With DFT-r2SCAN, we obtain for Ca₂Cu₃Ge₅ in Ibam, #72 a field gradient Vzz (Ca) of 1.08 ×10²¹ V/m², a field gradient's asymmetry (Ca) of 0.60, a quadrupole coupling size (Ca) of 1.07 MHz and a highest NQR line (Ca) of 0.220 MHz.
Calculations on HfTiCSb in P-6m2 with DFT-r2SCAN yield a field gradient Vzz (Hf) of 9.91 ×10²¹ V/m², a field gradient's asymmetry (Hf) of 0.00, a quadrupole coupling size (Hf) of 807 MHz, a highest NQR line (Hf) of 173 MHz, a field gradient Vzz (Ti) of 1.02 ×10²¹ V/m² and a field gradient's asymmetry (Ti) of 0.00.
With r2SCAN+rVV10, we obtain for Tl₃Cd₂Cl₇ in Pbam, #55 a field gradient Vzz (Cd) of -3.45 ×10²¹ V/m² and a field gradient's asymmetry (Cd) of 0.60.
Calculations on YSc₂Se₃ in Immm, #71 with DFT-r2SCAN yield a field gradient Vzz (Y) of -2.76 ×10²¹ V/m², a field gradient's asymmetry (Y) of 0.05, a field gradient Vzz (Sc) of 0.57 ×10²¹ V/m², a field gradient's asymmetry (Sc) of 0.09, a quadrupole coupling size (Sc) of 3.03 MHz and a highest NQR line (Sc) of 0.649 MHz.